crystal	case	theory	remark	energy difference between the reversed and initial states at fixed dopant positions [meV per formula unit]	half of the polarisation reversal 2P_s along the c-axis [μC/cm2]
polar orthorhombic (Pca21) Hf0.5Zr0.5O2 with Sr on 6.25% of the cation sites and Nb on 12.5% of the cation sites	stress-free, one quasi-random Hf13Zr13Nb4Sr2O64 cell, uniform polarization reversal through the tetragonal structure	GGA-PBEsol	not checked against measurements	-17.9	51.2
polar orthorhombic (Pca21) HfO₂ with Ce on 12.5% of the cation sites	(001) film at +2% biaxial strain, one quasi-random Hf28Ce4O64 cell, uniform polarization reversal with the polar and spacer layers swapping roles	DFT-LDA	not checked against measurements	4.9	45.6
polar orthorhombic (Pca21) Hf0.5Zr0.5O2 with Al on 3.12% of the cation sites and H on 1.56% of the anion sites	stress-free, one quasi-random Zr16Hf15AlO63H cell, uniform polarization reversal with the polar and spacer layers swapping roles	r2SCAN+rVV10	not checked against measurements	18.0	51.7
Sc-doped polar orthorhombic HfO₂ (Pca2₁) with Sc on 6.25% of cation sites and charge-compensating vacancies on 1.56% of O sites	(001) film at +3% biaxial strain, one quasi-random Hf30Sc2O63 cell, uniform polarization reversal through the tetragonal structure	DFT-LDA	not checked against measurements; the tetragonal structure is no minimum here, so the path may pass by others	5.9	43.9
polar orthorhombic (Pca21) Hf0.25Zr0.75O2 with Sc on 12.5% of the cation sites and compensating vacancies on 3.12% of the O sites	stress-free, one quasi-random Zr21Hf7Sc4O62 cell, uniform polarization reversal through the tetragonal structure	r2SCAN+rVV10	not checked against measurements	5.2	41.1
cation-codoped polar orthorhombic ZrO₂ containing Sr (6.25% of cation sites) and W (6.25% of cation sites)	stress-free, one quasi-random Zr28Sr2W2O64 cell, uniform polarization reversal through the tetragonal structure	r²SCAN	not checked against measurements	-13.6	44.4
Sr-doped polar orthorhombic HfO₂ (Pca2₁) with Sr on 3.12% of cation sites and charge-compensating vacancies on 1.56% of O sites	(001) film at +2% biaxial strain, one quasi-random Hf31SrO63 cell, uniform polarization reversal with the polar and spacer layers swapping roles	r2SCAN+rVV10	not checked against measurements	13.4	42.2
Tb-doped polar orthorhombic HfO₂ (Pca2₁) with Tb on 6.25% of cation sites and charge-compensating vacancies on 1.56% of O sites	stress-free, one quasi-random Hf30Tb2O63 cell, uniform polarization reversal with the polar and spacer layers swapping roles	r²SCAN	not checked against measurements	17.0	46.9